{"formula": "BiZrHf₂", "sg": "P4/mmm", "xc": "DFT (r2SCAN)", "mean Bader basin volume V_Bader of Hf [Å³]": 21.3, "mean Bader basin volume V_Bader of Zr [Å³]": 19.2, "mean Bader basin volume V_Bader of Bi [Å³]": 29.5}